First-principles data

## CaCuScTe3 (Pnma)
r²SCAN+rVV10 results
electrons per atom (filled shells, Te 5p): 4.9
band centre from the valence band top (filled shells, Te 5p): -3.06 eV

## Sc2AsSe (Pmmn)
DFT (r2SCAN) results
unscreened plasma energy of free electrons: 4.16 eV
least unscreened plasma energy over polarisations: 3.30 eV
lowest plasmon: 1.41 eV
width of clear window above plasmon: 0.00 eV
sunlight absorbed by an opaque piece: 58 %
daylight through a 10 nm film: 54 %

## Ba4CaCu3O9 (Pm-3n)
DFT (r2SCAN) results
absorption of a small sphere in water (400 to 700 nm): 8.1 μm²/μm³
absorption of a small sphere in water (700 to 1350 nm): 21 μm²/μm³

## MgCd2As2 (P-3m1)
DFT (r2SCAN) results
formation energy: -0.3 eV/atom

## Hf2Ti4In3N3 (C2/c)
DFT (r2SCAN) results
resistivity times mean free path along worst axis: 22.7 ×10⁻¹⁶ Ω m²

## RbKSnSeS2 (P-1)
r²SCAN+rVV10 results
field gradient Vzz (Rb): 2.74 ×10²¹ V/m²
field gradient's asymmetry (Rb): 0.92
quadrupole coupling size (Rb): 8.84 MHz
highest NQR line (Rb): 5.00 MHz
field gradient Vzz (K): 0.72 ×10²¹ V/m²
field gradient's asymmetry (K): 0.11

## Nb12CuAl3 (Pmmm)
DFT (r2SCAN) results
nearest neighbours (Nb–Nb): 2.49 Å
nearest neighbours (Nb–Al): 2.86 Å
nearest neighbours (Nb–Cu): 2.86 Å

## Ti4SbAsN2 (P-6m2)
DFT (r2SCAN) results
bulk modulus: 172 GPa

## Mg5Pt2Ga5 (C2/m)
DFT (r2SCAN) results
states at Fermi level with spin-orbit coupling: 0.27 per eV per atom

## Rb3NaCd2F9 (P-3m1)
DFT (r2SCAN) results
mean Bader basin volume (Rb): 25.1 Å³
mean Bader basin volume (Na): 7.5 Å³
mean Bader basin volume (Cd): 12.9 Å³
mean Bader basin volume (F): 15.6 Å³

## In2NpO6 (P42/mnm)
r²SCAN+U results
mean Bader basin volume (In): 11.7 Å³
mean Bader basin volume (Np): 14.0 Å³
mean Bader basin volume (O): 13.9 Å³

## Sc6Ni16Al7 (Fm-3m)
DFT (r2SCAN) results
field gradient Vzz (Sc): 2.76 ×10²¹ V/m²
field gradient's asymmetry (Sc): 0.00
quadrupole coupling size (Sc): 14.7 MHz
highest NQR line (Sc): 3.14 MHz

## LaRhO3 (lanthanum rhodium oxide) (Pnma)
r²SCAN+SOC results
valence spin splitting: 0.00 meV
valence spin splitting coefficient α: 0.00 eV Å
conduction spin splitting: 0.00 meV
conduction spin splitting coefficient α: 0.00 eV Å

## Ba2ScAlSe5 (Cmc21)
r²SCAN+rVV10 results
hole mass (along b): 0.66 m_e
hole mass (along c): 2.2 m_e
hole mass (along a): 2.6 m_e

## Cu2FeAl (P4/mmm)
DFT (r2SCAN) results
states at the Fermi level: 0.48 per eV per atom

## Nb2Ni9Al (P4/mmm)
DFT (r2SCAN) results
formation energy: -0.3 eV/atom